Calculated properties

shorted PbZr0.5Ti0.5O3-based FeCAP (P4mm phase, (001) orientation) with Al(001) electrodes, 17 cation planes thick, ending in (Zr,Ti)O2, ordered alloy, fcc Al strained to fit the film, abrupt single-domain model, at the interface that the polarization points away from; r²SCAN+rVV10 (remark: not checked against measurements); areal density of O(film)–Al(electrode) contacts 12.6 per nm²; min. contact length (film O to electrode Al) 1.85 Å; mean separation of film O and electrode Al atoms in contact across the interface 1.85 Å; areal density of Zr(film)–Al(electrode) contacts 12.6 per nm²; min. contact length (film Zr to electrode Al) 3.06 Å; mean separation of film Zr and electrode Al atoms in contact across the interface 3.06 Å
shorted PbTiO3-based FeCAP (P4mm phase, (001) orientation) with Al(001) electrodes, 17 cation planes thick, ending in TiO2, fcc Al strained to fit the film, abrupt single-domain model, at the interface that the polarization points away from; r²SCAN+rVV10 (remark: not checked against measurements); areal density of O(film)–Al(electrode) contacts 13.3 per nm²; min. contact length (film O to electrode Al) 1.85 Å; mean separation of film O and electrode Al atoms in contact across the interface 1.85 Å; areal density of Ti(film)–Al(electrode) contacts 26.6 per nm²; min. contact length (film Ti to electrode Al) 2.99 Å; mean separation of film Ti and electrode Al atoms in contact across the interface 2.99 Å
Pca2_1 Hf0.5Zr0.5O2(111) ferroelectric capacitor with Al(111) electrodes under short-circuit boundary conditions, 6 cation planes thick, ordered alloy, fcc Al strained to fit the film, abrupt single-domain model, polarization counted from cubic fluorite, at the interface that the polarization points toward; r²SCAN+rVV10 (remark: not checked against measurements); areal density of O(film)–Al(electrode) contacts 6.6 per nm²; min. contact length (film O to electrode Al) 1.85 Å; mean separation of film O and electrode Al atoms in contact across the interface 1.88 Å; areal density of Hf(film)–Al(electrode) contacts 11.0 per nm²; min. contact length (film Hf to electrode Al) 2.94 Å; mean separation of film Hf and electrode Al atoms in contact across the interface 3.16 Å
polar o-phase (Pca21) ZrO2(001) with IrAl(110) top and bottom contacts shorted together, 8 cation planes thick, CsCl-type IrAl strained to fit the film, abrupt single-domain model, polarization counted from cubic fluorite, at the interface that the polarization points toward; r²SCAN+rVV10 (remark: not checked against measurements); areal density of O(film)–Al(electrode) contacts 3.8 per nm²; min. contact length (film O to electrode Al) 1.82 Å; mean separation of film O and electrode Al atoms in contact across the interface 1.89 Å; areal density of O(film)–Ir(electrode) contacts 2.5 per nm²; min. contact length (film O to electrode Ir) 2.10 Å; mean separation of film O and electrode Ir atoms in contact across the interface 2.16 Å
polar o-phase (Pca21) Hf0.5Zr0.5O2(001) with RuAl(110) top and bottom contacts shorted together, 4 cation planes thick, ordered alloy, CsCl-type RuAl strained to fit the film, abrupt single-domain model, polarization counted from cubic fluorite, at the interface that the polarization points away from; r²SCAN+rVV10 (remark: not checked against measurements); areal density of O(film)–Al(electrode) contacts 7.6 per nm²; min. contact length (film O to electrode Al) 1.82 Å; mean separation of film O and electrode Al atoms in contact across the interface 1.87 Å; areal density of O(film)–Ru(electrode) contacts 11.4 per nm²; min. contact length (film O to electrode Ru) 2.13 Å; mean separation of film O and electrode Ru atoms in contact across the interface 2.22 Å